{"formula": "SrCoOSe", "sg": "P63mc", "xc": "HSE06", "calculated bandgap energy [eV]": 3.20}